formula & space group & method & avg. distance from Cu to its 12 NNs [Å] \\
\hline
Al1 Cu5 & P2/m & DFT-PBE & 2.594 \\